The recoil ejection of Ru from the surface of initially clean Ru(0001) with 5.3 O atoms added per nm² (surface-normal outward recoil, Er = 11.19 eV, Ru with 9 Ru-Ru / 2 Ru-O bonds to the surface, 1.21 Å below the topmost atom, lateral cell 0.76 nm², 0 K, one trajectory) was studied in r2SCAN molecular dynamics, where its greatest force pulling the Ru back equals 5.02 eV/Å, its rise of the Ru at the greatest force equals 0.50 Å, its angle of its flight from the normal (as the Ru comes clear) equals 33 degrees, its kinetic energy of its lateral motion (as the Ru comes clear) equals 0.18 eV, its kinetic energy of the slab (as the Ru comes clear) equals 1.72 eV and its largest displacement in the slab (as the Ru comes clear) equals 0.37 Å.